First-principles data

DFT (PBE) run on In3PSb2 in I-4m2, No. 119, (001) biaxial strain, ε = +0.5% finished: volume = 33.1 Å³ per atom
GW (G0W0 from PBE) run on Al3P2As in Imm2, +0.8% biaxial strain in the (001) plane finished: calculated min. direct gap = 2.322 eV
DFT (PBEsol) run on In3Al3N5P in P3m1, No. 156, (0001) biaxial strain, ε = +2.4% finished: D(E) averaged from about 0.4 eV below to about 0.4 eV above E_F = 0.106 states/eV per atom, average in-plane stress (σ_xx + σ_yy)/2 (tensile > 0) = 2.966 GPa
DFT (PBEsol) run on GaAlO3 in R3c, at 10 GPa finished: volume = 8.7 Å³ per atom
DFT (LDA) run on ordered SnS1.75Se0.25 in Cm, No. 8, +1% [001] uniaxial strain finished: hole conductivity effective mass (directional harmonic mean) = 0.518 m0, strain energy E_s = 0.808 meV atom⁻¹, uniaxial tensile stress (negative in compression) = 1.170 GPa
MACE-MPA-0 (machine-learned potential) run on K2CaZrO4 in F-43m, No. 216 finished: lowest optical-branch frequency at the BZ center (negative for an imaginary mode) = -143.2 1/cm
DFT (PBEsol) run on CaCdPt5Zn5 in P3m1, No. 156 finished: density = 11.73 g cm⁻³, average nearest-neighbour interatomic distance = 2.645 Å, a = 5.259 Å, c-axis lattice parameter = 8.597 Å, average first-shell bond length around the Pt site = 2.647 Å
DFT (PBEsol) run on Sr2HfSnO6 in P4/mmm, No. 123 finished: volume = 13.6 Å³ per atom
PET-MAD-S 1.6 (machine-learned potential) run on Hf2S3Te in P3m1 (remark: doubtful: it includes the strain energy of another functional's geometry) finished: formation energy = -1.38 eV/atom
rev-vdW-DF2 run on InNbSe2Te2 in P-6m2, No. 187 finished: D(E) averaged from about 0.2 eV below to about 0.2 eV above E_F = 1.141 states/eV per atom
PET-OMat-S (machine-learned potential) run on CoNi2RhAl4 in Imma finished: arithmetic mean of the Voigt and Reuss shear moduli = 55.77 GPa, aggregate Young's modulus Y (VRH) = 150.4 GPa, highest zone-center phonon frequency of the computed cell = 398.9 1/cm, ΔE vs. Pmmm order = 10.35 meV atom⁻¹
PBE+D4 run on B8 magnesium telluride finished: arithmetic mean of the Voigt and Reuss shear moduli = 23.54 GPa, aggregate Young's modulus Y (VRH) = 60.91 GPa
DFT (PBE) run on Ga2AlN3 in Cc, -3% biaxial strain in the (001) plane, other dimensions held finished: electron effective mass = 0.23 m0
r2SCAN+rVV10 run on Cr3Fe3Ir2 in P-6m2, No. 187 finished: formation energy = 0.25 eV/atom
DFT (PBE) run on BaIn4 in I4/mmm finished: formation energy = -0.38 eV/atom
DFT (PBE) run on KNaPdH4 in I-4m2 finished: density = 2.480 g cm⁻³, average nearest-neighbour interatomic distance = 1.958 Å, a = 5.645 Å, c-axis lattice parameter = 7.252 Å, average nearest-neighbor distance at the 8-coordinate K site = 2.718 Å
revPBE run on W3Ge2Si4 in I4/mmm, +1.5% biaxial strain in the (001) plane finished: calculated electronic band gap = 0.00 eV
PBE+U run on LiCr4Mn3O12 in Im-3, No. 204 finished: net spin moment = 1.10 μB/atom
DFT (PBEsol) run on PdSe2 in Pa-3 finished: D(E) averaged from about 0.4 eV below to about 0.4 eV above E_F = 0.555 states/eV per atom
MACE-MPA-0 (machine-learned potential) run on MnFePd2 in Pmmm, No. 47 (remark: not the ground state) finished: arithmetic mean of the Voigt and Reuss shear moduli = 63.79 GPa, aggregate Young's modulus Y (VRH) = 168.1 GPa, Poisson's ratio (Hill) = 0.317, isotropic aggregate V_P = 5.079 km/s, transverse sound velocity v_t of the polycrystalline aggregate = 2.627 km/s, Debye temperature Θ_D from the average sound velocity = 358.8 K
DFT (PBEsol) run on ordered Hf0.5Ti0.5N in P4/mmm, No. 123, (001) biaxial strain, ε = +1.5% finished: lowest optical-branch frequency at the BZ center (negative for an imaginary mode) = 200.2 1/cm
DFT (PBEsol) run on Na4SeSO8 in F222, -3.6% uniaxial strain along [100] finished: volume = 13.2 Å³ per atom
PBE0 run on RbMnH3 in Pm-3m finished: calculated electronic band gap = 3.99 eV
PET-MAD-S 1.6+D3(BJ) (machine-learned potential) run on ordered GeS1.75Se0.25 in P3m1, No. 156 finished: lowest optical-branch frequency at the BZ center (negative for an imaginary mode) = 20.40 1/cm
HSE06@PBE run on AlTaO4 in C2/m, -3% biaxial strain in the (001) plane, other dimensions held finished: calculated electronic band gap = 6.10 eV
SevenNet-l3i5 (machine-learned potential) run on SrAl2PbO6 in P4/mmm, No. 123 finished: lowest optical-branch frequency at the BZ center (negative for an imaginary mode) = -87.24 1/cm
PBEsol0 run on Sc2Ge2Te5 in P-3m1, No. 164, (0001) biaxial strain, ε = +4.5% finished: calculated min. direct gap = 1.512 eV
PET-MAD-S 1.6 (machine-learned potential) run on TiTaAl6 in Cmmm, No. 65 finished: arithmetic mean of the Voigt and Reuss shear moduli = 98.97 GPa, aggregate Young's modulus Y (VRH) = 229.3 GPa, Poisson's ratio (Hill) = 0.158, isotropic aggregate V_P = 6.848 km/s, transverse sound velocity v_t of the polycrystalline aggregate = 4.363 km/s, Debye temperature Θ_D from the average sound velocity = 571.5 K
DFT (r2SCAN) run on NaLaHf2O6 in I-42m, No. 121 (remark: doubtful) finished: electron effective mass = 1.26 m0
AM05 run on Ta2WCN2 in Pm, No. 6, +3.6% [001] uniaxial strain finished: D(E) averaged from about 0.2 eV below to about 0.2 eV above E_F = 0.155 states/eV per atom
DFT (PBEsol) run on SnSi4Ge5 in Imm2, -2% biaxial strain in the (001) plane finished: strain energy E_s = 8.311 meV atom⁻¹, average in-plane stress (σ_xx + σ_yy)/2 (tensile > 0) = -2.851 GPa
PBE+U run on Rb2V2CrO7 in P-421m, No. 113 finished: formation energy = -2.36 eV/atom